Computed values

DFT (r2SCAN) run on Cd4P2Se (space group P42/nmc) finished: density = 5.55 g/cm³, energy above competing phases = 26 meV/atom, cohesive energy = 2.24 eV/atom
DFT (r2SCAN) run on WGeSi (space group I4mm, #107) finished: density = 11.07 g/cm³, energy above competing phases = 92 meV/atom, cohesive energy = 5.57 eV/atom, states at Fermi level = 0.08 per eV per atom
DFT (r2SCAN) run on Rb3LuF6 (space group P2_1/c, #14) finished: density = 4.44 g/cm³, energy above competing phases = -2 meV/atom, cohesive energy = 4.73 eV/atom
DFT (r2SCAN) run on Cs2Bi2Re2O11 (space group P3) finished: density = 5.37 g/cm³, cohesive energy = 4.83 eV/atom
r²SCAN+rVV10 run on ZrTaTe6 (space group P2_1/m, #11) finished: density = 7.51 g/cm³, energy above competing phases = 21 meV/atom, cohesive energy = 4.24 eV/atom, states at Fermi level = 0.31 per eV per atom
r²SCAN+rVV10 run on CdCN2 (space group R-3m) finished: density = 4.85 g/cm³, cohesive energy = 4.71 eV/atom
rev-vdW-DF2 run on InSnF3 (space group Cm, #8) finished: density = 4.64 g/cm³, energy above competing phases = 27 meV/atom
DFT (r2SCAN) run on MnPd3N (space group Pm-3m) finished: density = 9.20 g/cm³, energy above competing phases = 317 meV/atom, cohesive energy = 4.04 eV/atom, states at Fermi level = 0.53 per eV per atom